Simulation summary

DFT (r2SCAN) run on hexagonal lanthanum sesquioxide, titanium replacing lanthanum, charge +1, atom: O with 1 Ti at 1.83 Å and 3 La at 2.43 Å, 1.8 Å from the defect finished: Bader charge of O (ground state) = -1.27 e, change in the Bader charge of O (from the perfect crystal) = 0.09 e
DFT (PBEsol) run on dihafnium silicide (I4/mcm), Hf randomly substituted for Si, 6.2 per 100 lattice sites, or 19% of the Si sites finished: shortest distance from Si to the nearest Si = 2.50 Å, shortest distance from Si to the nearest Hf = 2.60 Å, shortest distance from Hf to the nearest Hf = 2.74 Å
DFT (PBEsol) run on molybdenum, substitutional nickel (remark: this method missed its lab check) finished: isotropic principal value of the elastic dipole (positive if it expands the crystal) = -7.1 eV
HSE06 on r2SCAN geometries run on amorphous phase of In-Ga-Zn-O with 4:1:1 cation stoichiometry, In atom (bonded to 5 O and 1 H; to 5 O without the defect; 2.23 Å from the defect) at an O vacancy holding two H (charge 0; as two H on metals; the missing O was bonded to 4 In; nearest metals In at 2.2 Å, In at 2.2 Å, In at 2.2 Å, In at 2.3 Å and In at 3.7 Å) (remark: such values missed their lab check, which had only other elements; a learned potential made the glass; includes a lasting rearrangement of the glass; the sign means little, as η is near 1) finished: quadrupole coupling C_Q of ¹¹⁵In = 219 MHz